{"formula": "NbMoF6", "sg": "Fm-3m", "xc": "r²SCAN+U", "net spin moment [Bohr magnetons per atom]": 0.12}
{"formula": "tetragonal KAuSe2", "sg": "P4/mbm", "xc": "HSEsol", "net spin moment [Bohr magnetons per atom]": 0.00}